First-principles data

Hg3ZnS4 (R3m) by Stillinger-Weber (force field) -> B_0 79 GPa
Fe2TlNaSe4 (No. 5) by r²SCAN (remark: doubtful: it relaxed to a cell whose proportions differ from the given one's by over 8%) -> volume 26.4 Å³/atom